Q: What does r²SCAN give for Ce-doped polar orthorhombic Hf0.5Zr0.5O2 (Pca2₁) with Ce on 18.8% of cation sites (stress-free, one quasi-random Hf13Zr13Ce6O64 cell)?
A: The a-axis lattice parameter is 5.319 Å, the unit-cell parameter b is 5.139 Å and the unit-cell edge c is 5.163 Å.

Task: estimate the r²SCAN result for polar orthorhombic (Pca21) ZrO2 with Al on 3.12% of the cation sites, Sc on 3.12% of the cation sites and compensating vacancies on 1.56% of the O sites (stress-free, one quasi-random Zr30AlScO63 cell) (remark: not checked against measurements).
Answer: a-axis lattice parameter 5.272 Å, unit-cell parameter b 5.062 Å and unit-cell edge c 5.093 Å

Task: estimate the r2SCAN+rVV10 result for Mg-doped polar orthorhombic ZrO2 (Pca2₁) with Mg on 3.12% of cation sites and charge-compensating vacancies on 1.56% of O sites ((111) film at +1% biaxial strain, one quasi-random Zr31MgO63 cell) (remark: not checked against measurements).
Answer: a-axis lattice parameter 5.288 Å, unit-cell parameter b 5.083 Å and unit-cell edge c 5.106 Å

Q: What does LDA give for perovskite (SrTiO3)_4 containing 1 Sr-site La and 1 Ti-site Al (lowest arrangement found, (001) film clamped to the lattice of SrMoO3, space group P1, pseudocubic axes a ≤ b) (remark: not checked against measurements; for one orientation of the dopants)?
A: The cell length a is 3.919 Å, the b lattice parameter is 3.919 Å, the cell parameter along the c axis is 3.764 Å, the V_f.u. is 57.82 Å^3, the average cation–anion–cation bond angle between linked octahedra is 168.2 degrees and the maximum deviation of the cell angles from 90° is 0.1 degrees.

Task: estimate the HSE result for ZrO2 doped with 12.5% Ta (cation-site basis) in the polar orthorhombic Pca2_1 phase, with 3.12% cation vacancies (cation-site basis) as charge compensation (stress-free, one quasi-random Zr27Ta4O64 cell) (remark: not checked against measurements).
Answer: a-axis lattice parameter 5.256 Å, unit-cell parameter b 5.032 Å and unit-cell edge c 5.068 Å

Q: What does GGA-PBEsol give for layered hexagonal (held flat) AlN with Y on 4.17% of the cation sites (stress-free, one quasi-random Al46Y2N48 cell) (remark: not checked against measurements)?
A: The a-axis lattice parameter is 3.331 Å and the unit-cell edge c is 4.191 Å.

Q: What does r²SCAN give for Zr5Pb3Si (space group P63/mcm)?
A: The a-axis length is 8.782 Å and the unit-cell edge length c is 5.938 Å.

Q: What does LDA give for rock salt Al0.83Sc0.17N with Gd on 4.17% of the cation sites (stress-free, one quasi-random Al38Sc8Gd2N48 cell) (remark: not checked against measurements)?
A: The a-axis lattice parameter is 4.151 Å.

Q: What does LDA give for an anatase TiO2/ZrO2 (100) superlattice (1 and 1 cation planes in turn, stress-free, space group P21/m, the ideal anatase cell's axes) (remark: not checked against measurements)?
A: The cell length a is 3.873 Å, the b lattice parameter is 3.809 Å, the cell parameter along the c axis is 10.064 Å, the V_f.u. is 37.06 Å^3 and the maximum deviation of the cell angles from 90° is 3.3 degrees.

Task: estimate the GGA-PBEsol result for wurtzite Al0.75Sc0.25N with Y on 8.33% of the cation sites ((0001) film at -2% biaxial strain, one quasi-random Al32Sc12Y4N48 cell) (remark: not checked against measurements).
Answer: a-axis lattice parameter 3.224 Å and unit-cell edge c 5.133 Å

Task: estimate the r2SCAN+rVV10 result for Sr-site-substituted SrTiO3 in the perovskite structure (3 Ba per 4 f.u.) (lowest arrangement found, (001) film at +3% biaxial strain, space group Pmm2, pseudocubic axes a ≤ b) (remark: not checked against measurements; for one orientation of the dopants).
Answer: cell length a 4.097 Å, b lattice parameter 4.097 Å, cell parameter along the c axis 3.879 Å, V_f.u. 65.12 Å^3 and average cation–anion–cation bond angle between linked octahedra 170.0 degrees

Q: What does GGA-PBEsol give for perovskite BaTiO3:Sc,Ta (1 Sc_Ti + 1 Ta_Ti per 8 f.u.) (lowest arrangement found, stress-free, space group Cm, pseudocubic axes a ≤ b ≤ c) (remark: not checked against measurements)?
A: The cell length a is 4.004 Å, the b lattice parameter is 4.004 Å, the cell parameter along the c axis is 4.057 Å, the V_f.u. is 65.03 Å^3, the average cation–anion–cation bond angle between linked octahedra is 173.7 degrees and the maximum deviation of the cell angles from 90° is 0.1 degrees.